Simulation summary

N on O's site with added H near the interface of amorphous Al2O3 on ZnO(11-20), 2.3 Å into the ZnO from interface 1 by r²SCAN (remark: one site in one model; this method missed its lab check) => N–H interatomic distance, q = 0 1.013 Å, ωe of the N-H stretch, charge state 0 3514 cm-1, N-H stretching-mode wavenumber including anharmonicity, charge state 0 3365 cm-1, N-D stretch frequency in the harmonic approximation, charge state 0 2567 cm-1, anharmonically corrected N-D stretch wavenumber for charge state 0 2487 cm-1
O vacancy complexed with NH near the a-SiO2/β-Ga2O3(-201) heterointerface, 1.0 Å into the β-Ga2O3 from interface 1 by r²SCAN (remark: one site in one model; this method missed its lab check) => N–H interatomic distance, q = 0 1.022 Å, ωe of the N-H stretch, charge state 0 3437 cm-1, N-H stretching-mode wavenumber including anharmonicity, charge state 0 3294 cm-1, N-D stretch frequency in the harmonic approximation, charge state 0 2511 cm-1, anharmonically corrected N-D stretch wavenumber for charge state 0 2434 cm-1
an O vacancy with added NH near the interface of amorphous Al2O3 on amorphous SiO2, 0.6 Å into the amorphous Al2O3 from interface 1 by r²SCAN (remark: one site in one model; this method missed its lab check) => N–H interatomic distance, q = 0 1.009 Å, ωe of the N-H stretch, charge state 0 3574 cm-1, N-H stretching-mode wavenumber including anharmonicity, charge state 0 3423 cm-1, N-D stretch frequency in the harmonic approximation, charge state 0 2611 cm-1, anharmonically corrected N-D stretch wavenumber for charge state 0 2530 cm-1
a Ga dangling bond (backed by three N) with added NH2 near the interface of Si3N4 on the polar faces of GaN, 0.6 Å into the GaN from interface 1, the Ga face, (0001), of GaN against Si3N4 by r²SCAN (remark: one site in one model; the passivant also bonds to other atoms; its depth differs with its charge; this method missed its lab check) => N–H interatomic distance, q = 0 1.020 Å, ωe of the N-H stretch, charge state 0 3408 cm-1, N-H stretching-mode wavenumber including anharmonicity, charge state 0 3236 cm-1, N-D stretch frequency in the harmonic approximation, charge state 0 2490 cm-1, anharmonically corrected N-D stretch wavenumber for charge state 0 2398 cm-1